InAl3P2Sb2 [P3m1, no. 156] by SevenNet-l3i5 (machine-learned potential) -> shear modulus (Hill average) 26.39 GPa, Young's modulus (Hill average) 68.74 GPa, elastic constant C11 92.64 GPa, elastic constant C12 39.61 GPa, elastic constant C13 37.35 GPa, elastic constant C33 108.4 GPa
monoclinic NiTi, (001) surface plane, slab thickness = 4.6 Å by r²SCAN+rVV10 -> density of states within about 0.2 eV of the Fermi level 0.726 states/eV per atom
Mg9Si5 [P63/m], Ca substituting for Mg (4-fold site), 1 in 18 by r²SCAN+SOC -> density of states within about 0.4 eV of the Fermi level 0.067 states/eV per atom
Zn5SSe2Te2 [I-4m2], (100) surface, 6.1 Å film by HSE06 -> surface energy 0.35 J/m²
InAlO3 [Cmc21] by r²SCAN+D3(BJ) (remark: doubtful: two programs disagree under rev-vdW-DF2) -> lattice constant b 14.80 Å
TaW3S2Se6 [P-6m2, no. 187], neutral sulfur interstitial (S_i), 48-atom supercell, elemental reference states by PET-OMAD-S (machine-learned potential) (remark: doubtful: it includes the strain energy of another functional's geometry) -> formation energy 1.44 eV
TiCr2, (10-10) film, about 8 Å thick, with Mn for the outermost Cr by r²SCAN (remark: doubtful) -> net magnetic moment 0.27 μB per atom
ZnLaSn [I4/mmm, no. 139] by vdW-DF-C09 -> volume 25.5 Å³ per atom
Ca2Pd [P-62m, no. 189], (10-10) surface plane, slab thickness = 20.5 Å by r²SCAN+SOC -> calculated band gap 0.00 eV
TlCuBiCl6 [C2, no. 5], (100) surface plane, slab thickness = 3.5 Å by r²SCAN -> largest spin moment on one atom 0.555 μB
HfNbSn [I4/mmm, no. 139], (100) surface plane, slab thickness = 8.0 Å by r²SCAN-L -> density of states within about 0.2 eV of the Fermi level 1.210 states/eV per atom
Ti2ZnN [P63/mmc], W substituting for Ti, 1 in 16 by optPBE-vdW -> substitution energy 1.92 eV
Cs2K2CdAsP [R3m, no. 160] by MS2 (remark: doubtful: it includes the strain energy of another functional's geometry) -> energy of mixing from Cs2K2CdP2 and Cs2K2CdAs2 in the R-3m structure 0.811 meV/atom
Hf3ZrNb2N6 [P-6m2, no. 187], neutral niobium on the hafnium site (Nb_Hf) (site 2 of 2), 48 atoms/cell by MS-PBEl -> density of states within about 0.4 eV of the Fermi level 0.354 states/eV per atom
As2Se3 [C2/m, no. 12], gallium-for-arsenic substitution (Ga_As) (3-fold site), 1/12 substitution by LDA (remark: doubtful: it includes the strain energy of another functional's geometry) -> substitution energy -0.40 eV
V2O5 [Cc, no. 9], neutral hydrogen interstitial defect (H_i), 28 atoms/cell by TASK -> net spin moment of the cell 1 μB, largest spin moment on one atom 0.554 μB
Y8BTe4Se3 [R-3m], I substituting for Te (site 1 of 2), 1 in 8 by r²SCAN -> density of states within about 0.4 eV of the Fermi level 0.362 states/eV per atom
Bi3TeSe3 [P21/m, no. 11], (010) surface plane, slab thickness = 10.1 Å by r²SCAN+SOC -> work function 4.49 eV
MgGaAs [C2, no. 5], (001) surface plane, slab thickness = 22.5 Å by HISS+SOC -> electron affinity 2.94 eV
SrNiCu2 [R-3m, no. 166], (10-10) surface plane, slab thickness = 7.1 Å by GGA-PBEsol -> density of states within about 0.2 eV of the Fermi level 0.598 states/eV per atom
Bi6Se4S2Te3 [Cm, no. 8] by PBEsol0 (remark: doubtful: it includes the strain energy of another functional's geometry) -> energy of mixing from Bi2Se2Te and Bi2S2Te in the R-3m structure 0.683 meV/atom
NbRh [Pmma, no. 51], indium-for-niobium substitution (In_Nb) (site 1 of 2), 1/12 substitution by r²SCAN+rVV10 -> density of states within about 0.4 eV of the Fermi level 0.823 states/eV per atom
MgAg3In3, (0001) slab, around 11 Å in thickness, indices relative to the ordered structure's axes, outermost In exchanged for Tl by HSE06 -> calculated band gap 0.00 eV
SnGeSi4 [P3m1, no. 156], indium-for-germanium substitution (In_Ge) (next to 1 Ge and 3 Si), 1/6 substitution by PET-OMAD-S (machine-learned potential) -> substitution energy 0.52 eV